First-principles data

Task: estimate the r2SCAN+U shifted to the HSE06 gap result for RbKUCl6 [P-31c].
Answer: direct absorption onset at α = 1 μm⁻¹ 4.85 eV, theoretical optical absorption onset relative to E_g 1.52 eV, direct absorption onset at α = 10 μm⁻¹ 4.99 eV, direct contribution to the absorption coefficient at 589 nm 0.00 per μm and maximum theoretical PV efficiency for a 0.5-micrometer-thick absorber (direct absorption only) 0.1 %

Q: What does r2SCAN+rVV10 shifted to the HSE06 gap give for C6H5N3O4 [P-1]?
A: The direct absorption onset at α = 1 μm⁻¹ is 3.26 eV, the theoretical optical absorption onset relative to E_g is 0.01 eV, the direct absorption onset at α = 10 μm⁻¹ is 3.31 eV, the direct contribution to the absorption coefficient at 589 nm is 0.00 per μm and the maximum theoretical PV efficiency for a 0.5-micrometer-thick absorber (direct absorption only) is 2.5 %.

Q: What does r2SCAN shifted to the HSE06 gap give for TaNb3V4O20 [Pm]?
A: The direct absorption onset at α = 1 μm⁻¹ is 3.72 eV, the theoretical optical absorption onset relative to E_g is 0.39 eV, the direct absorption onset at α = 10 μm⁻¹ is 4.04 eV, the direct contribution to the absorption coefficient at 589 nm is 0.00 per μm and the maximum theoretical PV efficiency for a 0.5-micrometer-thick absorber (direct absorption only) is 0.8 %.

Task: estimate the r2SCAN shifted to the HSE06 gap result for KSeF5 [Pnma].
Answer: direct absorption onset at α = 1 μm⁻¹ 6.36 eV, theoretical optical absorption onset relative to E_g 0.10 eV, direct absorption onset at α = 10 μm⁻¹ 6.87 eV, direct contribution to the absorption coefficient at 589 nm 0.00 per μm and maximum theoretical PV efficiency for a 0.5-micrometer-thick absorber (direct absorption only) 0.0 %

Q: What does r2SCAN+rVV10 shifted to the HSE06 gap give for NpHCl5 [C2/c]?
A: The direct absorption onset at α = 1 μm⁻¹ is 3.35 eV, the theoretical optical absorption onset relative to E_g is 0.24 eV, the direct absorption onset at α = 10 μm⁻¹ is 4.58 eV, the direct contribution to the absorption coefficient at 589 nm is 0.00 per μm and the maximum theoretical PV efficiency for a 0.5-micrometer-thick absorber (direct absorption only) is 1.9 %.

Task: estimate the r2SCAN+rVV10 shifted to the HSE06 gap result for C14H18BrClN2 [P-1].
Answer: direct absorption onset at α = 1 μm⁻¹ 4.98 eV, theoretical optical absorption onset relative to E_g 0.19 eV, direct absorption onset at α = 10 μm⁻¹ 5.61 eV, direct contribution to the absorption coefficient at 589 nm 0.00 per μm and maximum theoretical PV efficiency for a 0.5-micrometer-thick absorber (direct absorption only) 0.0 %

Task: estimate the r2SCAN+rVV10 shifted to the HSE06 gap result for C12H18N2Zn [P-1].
Answer: direct absorption onset at α = 1 μm⁻¹ 3.41 eV, theoretical optical absorption onset relative to E_g 0.02 eV, direct absorption onset at α = 10 μm⁻¹ 3.64 eV, direct contribution to the absorption coefficient at 589 nm 0.00 per μm and maximum theoretical PV efficiency for a 0.5-micrometer-thick absorber (direct absorption only) 1.6 %

Task: estimate the r2SCAN shifted to the HSE06 gap result for Pd2PuO6 [P-31m].
Answer: direct absorption onset at α = 1 μm⁻¹ 2.84 eV, theoretical optical absorption onset relative to E_g 0.07 eV, direct absorption onset at α = 10 μm⁻¹ 2.84 eV, direct contribution to the absorption coefficient at 589 nm 0.00 per μm and maximum theoretical PV efficiency for a 0.5-micrometer-thick absorber (direct absorption only) 6.2 %

Task: estimate the r2SCAN+rVV10 shifted to the HSE06 gap result for C5H4O2N2 [P21/m].
Answer: direct absorption onset at α = 1 μm⁻¹ 4.36 eV, theoretical optical absorption onset relative to E_g 0.03 eV, direct absorption onset at α = 10 μm⁻¹ 5.25 eV, direct contribution to the absorption coefficient at 589 nm 0.00 per μm and maximum theoretical PV efficiency for a 0.5-micrometer-thick absorber (direct absorption only) 0.0 %

Q: What does r2SCAN+U shifted to the HSE06 gap give for Na4NiF6 [R-3c]?
A: The direct absorption onset at α = 1 μm⁻¹ is 6.60 eV, the theoretical optical absorption onset relative to E_g is 0.16 eV, the direct absorption onset at α = 10 μm⁻¹ is 8.01 eV, the direct contribution to the absorption coefficient at 589 nm is 0.00 per μm and the maximum theoretical PV efficiency for a 0.5-micrometer-thick absorber (direct absorption only) is 0.0 %.

Task: estimate the r2SCAN+rVV10 shifted to the HSE06 gap result for C10H16Ag2I4N4 [P-1].
Answer: direct absorption onset at α = 1 μm⁻¹ 3.97 eV, theoretical optical absorption onset relative to E_g 0.18 eV, direct absorption onset at α = 10 μm⁻¹ 4.54 eV, direct contribution to the absorption coefficient at 589 nm 0.00 per μm and maximum theoretical PV efficiency for a 0.5-micrometer-thick absorber (direct absorption only) 0.0 %

Task: estimate the r2SCAN+rVV10 shifted to the HSE06 gap result for C28H32Cl2MnN8O2 [P-1].
Answer: direct absorption onset at α = 1 μm⁻¹ 4.00 eV, theoretical optical absorption onset relative to E_g 0.11 eV, direct absorption onset at α = 10 μm⁻¹ 6.03 eV, direct contribution to the absorption coefficient at 589 nm 0.00 per μm and maximum theoretical PV efficiency for a 0.5-micrometer-thick absorber (direct absorption only) 0.0 %

Task: estimate the r2SCAN shifted to the HSE06 gap result for AlSnF5 [Immm].
Answer: direct absorption onset at α = 1 μm⁻¹ 5.38 eV, theoretical optical absorption onset relative to E_g 0.42 eV, direct absorption onset at α = 10 μm⁻¹ 5.38 eV, direct contribution to the absorption coefficient at 589 nm 0.00 per μm and maximum theoretical PV efficiency for a 0.5-micrometer-thick absorber (direct absorption only) 0.0 %

Task: estimate the r2SCAN shifted to the HSE06 gap result for rhombohedral NdOF (remark: 4f levels left out).
Answer: direct absorption onset at α = 1 μm⁻¹ 6.05 eV, theoretical optical absorption onset relative to E_g 0.03 eV, direct absorption onset at α = 10 μm⁻¹ 7.03 eV, direct contribution to the absorption coefficient at 589 nm 0.00 per μm and maximum theoretical PV efficiency for a 0.5-micrometer-thick absorber (direct absorption only) 0.0 %

Q: What does r2SCAN shifted to the HSE06 gap give for NaLaCr2O8 [I-4m2]?
A: The direct absorption onset at α = 1 μm⁻¹ is 3.84 eV, the theoretical optical absorption onset relative to E_g is 0.15 eV, the direct absorption onset at α = 10 μm⁻¹ is 4.25 eV, the direct contribution to the absorption coefficient at 589 nm is 0.00 per μm and the maximum theoretical PV efficiency for a 0.5-micrometer-thick absorber (direct absorption only) is 0.2 %.

Task: estimate the r2SCAN+rVV10 shifted to the HSE06 gap result for Na2SrPbCl6 [R3].
Answer: direct absorption onset at α = 1 μm⁻¹ 5.31 eV, theoretical optical absorption onset relative to E_g 0.01 eV, direct absorption onset at α = 10 μm⁻¹ 5.62 eV, direct contribution to the absorption coefficient at 589 nm 0.00 per μm and maximum theoretical PV efficiency for a 0.5-micrometer-thick absorber (direct absorption only) 0.0 %

Q: What does r2SCAN shifted to the HSE06 gap + spin-orbit coupling give for PbZrF6 [Cmme]?
A: The direct absorption onset at α = 1 μm⁻¹ is 6.19 eV, the theoretical optical absorption onset relative to E_g is 0.21 eV, the direct absorption onset at α = 10 μm⁻¹ is 6.39 eV, the direct contribution to the absorption coefficient at 589 nm is 0.00 per μm and the maximum theoretical PV efficiency for a 0.5-micrometer-thick absorber (direct absorption only) is 0.0 %.

Q: What does r2SCAN shifted to the HSE06 gap give for Rb4MgF6 [R-3c]?
A: The direct absorption onset at α = 1 μm⁻¹ is 7.78 eV, the theoretical optical absorption onset relative to E_g is 0.06 eV, the direct absorption onset at α = 10 μm⁻¹ is 9.69 eV, the direct contribution to the absorption coefficient at 589 nm is 0.00 per μm and the maximum theoretical PV efficiency for a 0.5-micrometer-thick absorber (direct absorption only) is 0.0 %.

Task: estimate the r2SCAN shifted to the HSE06 gap result for KTP-type TlTiO(PO4).
Answer: direct absorption onset at α = 1 μm⁻¹ 4.09 eV, theoretical optical absorption onset relative to E_g 0.14 eV, direct absorption onset at α = 10 μm⁻¹ 4.23 eV, direct contribution to the absorption coefficient at 589 nm 0.00 per μm and maximum theoretical PV efficiency for a 0.5-micrometer-thick absorber (direct absorption only) 0.0 %

Task: estimate the r2SCAN+U shifted to the HSE06 gap result for V4O3F9 [P1].
Answer: direct absorption onset at α = 1 μm⁻¹ 3.07 eV, theoretical optical absorption onset relative to E_g 0.15 eV, direct absorption onset at α = 10 μm⁻¹ 3.18 eV, direct contribution to the absorption coefficient at 589 nm 0.00 per μm and maximum theoretical PV efficiency for a 0.5-micrometer-thick absorber (direct absorption only) 3.6 %

Q: What does r2SCAN+U shifted to the HSE06 gap give for LuMnF7 [P21/m]?
A: The direct absorption onset at α = 1 μm⁻¹ is 4.87 eV, the theoretical optical absorption onset relative to E_g is 0.14 eV, the direct absorption onset at α = 10 μm⁻¹ is 5.17 eV, the direct contribution to the absorption coefficient at 589 nm is 0.00 per μm and the maximum theoretical PV efficiency for a 0.5-micrometer-thick absorber (direct absorption only) is 0.0 %.

Q: What does r2SCAN shifted to the HSE06 gap give for NaY2OsO6 [P21/c]?
A: The direct absorption onset at α = 1 μm⁻¹ is 2.86 eV, the theoretical optical absorption onset relative to E_g is 0.12 eV, the direct absorption onset at α = 10 μm⁻¹ is 3.04 eV, the direct contribution to the absorption coefficient at 589 nm is 0.00 per μm and the maximum theoretical PV efficiency for a 0.5-micrometer-thick absorber (direct absorption only) is 5.1 %.

Q: What does r2SCAN+U shifted to the HSE06 gap give for CuMg14CoO16 [Pmmm]?
A: The direct absorption onset at α = 1 μm⁻¹ is 3.06 eV, the theoretical optical absorption onset relative to E_g is 0.06 eV, the direct absorption onset at α = 10 μm⁻¹ is 3.06 eV, the direct contribution to the absorption coefficient at 589 nm is 0.00 per μm and the maximum theoretical PV efficiency for a 0.5-micrometer-thick absorber (direct absorption only) is 3.1 %.

Task: estimate the r2SCAN shifted to the HSE06 gap result for Y2WO6 [P212121].
Answer: direct absorption onset at α = 1 μm⁻¹ 4.93 eV, theoretical optical absorption onset relative to E_g 0.11 eV, direct absorption onset at α = 10 μm⁻¹ 5.20 eV, direct contribution to the absorption coefficient at 589 nm 0.00 per μm and maximum theoretical PV efficiency for a 0.5-micrometer-thick absorber (direct absorption only) 0.0 %